According to r²SCAN+rVV10, a free-standing (001) film of 7 cation layers cut from monoclinic (P21/c) ZrO2 (bare) (remark: not checked against measurements) has a bond length averaged over cation layer 1 as counted from each of the two surfaces of 2.067 Å, a bond length averaged over cation layer 2 as counted from each of the two surfaces of 2.130 Å, a bond length averaged over cation layer 3 as counted from each of the two surfaces of 2.139 Å and a bond length averaged over cation layer 4 as counted from each of the two surfaces of 2.140 Å.

According to rev-vdW-DF2, Ga-substituted W(110) (one host atom replaced in the top layer) (remark: this method missed its lab check on pure metals) has a substitution energy of Ga for W (Ga referenced to gas-phase GaH₃ minus 3/2 H₂, W to solid W) of -2.47 eV and an impurity segregation energy, E(this site) − E(same site type 4.4 Å deep) of -1.73 eV.

According to HSE06 on r²SCAN+rVV10 geometries, an M-phase (P21/c) HfO₂ (001) film with 8 layers of metal ions and vacuum on both sides (O → 2 F substitution, 2 per 26 Å² on each side) (remark: not checked against measurements) has a specific surface energy (mean of both faces, relative to the crystal and free HF and H2O at 0 K) of -0.96 J/m^2, an energy with respect to the bulk monoclinic (P21/c) phase and isolated HF and H₂O molecules at 0 K of -198.3 meV per cation, a reaction energy ΔEr of the pristine film with HF, releasing H₂O, per O replaced by 2 F (negative if favourable) of -2.123 eV, an absolute vacuum-level difference between the two surfaces of 0.00 eV and an IP − IP_bare (each from the bulk valence band edge and averaged over both faces) of 1.86 eV.

According to B2GP-PLYP-D3(BJ)//ωB97X-D3(BJ), the gas-phase ion-pair formation e⁻ + Al(NMe2)2 → Al(NMe2)⁺ + NMe2⁻ + e⁻ (remark: not checked against measurements) has a thermochemical threshold Eth(0 K) of 9.34 eV.